Computed values

compound  symmetry  system  method  result
palmierite-type strontium orthovanadate  -  Rh(Sr) (10-fold site), site fraction 1/6  r2SCAN  net spin magnetization integrated over the cell 3 Bohr magnetons
SrHOI  P6_3mc  (11-20) face, slab thickness = 6.3 Å  PBEsol  CBM depth below vacuum 1.97 eV
MnRh5Se8  I-4m2  P substituting for Se (next to 4 Rh), 1 in 16  WC  N(E) within ~0.4 eV of E_F 0.490 states/eV per atom; spin polarization near the Fermi level 3.42 %; net spin magnetization integrated over the cell 6.931 Bohr magnetons; maximum local spin moment 3.553 Bohr magnetons
InAuHf  P-6m2  -  r2SCAN+rVV10  N(E) within ~0.2 eV of E_F 0.492 states/eV per atom; average Fermi velocity 5.317 10⁵ m/s